Simulation summary

compound	symmetry	method	mean atomic volume [Å³ per atom]
tetragonal lead zirconate titanate 50/50	P4/mmm	MACE-MPA-0 (machine-learned potential)	14
rhombohedral Pd₆GeBi	R3̄m	r2SCAN meta-GGA	16